Computed values

| Crystal | Symmetry | Case | Theory | Ionisation energy [eV] |
|---|---|---|---|---|
| wurtzite MgTe(11-20) | P63mc | film 13.8 angstroms in thickness | HSE | 6.41 |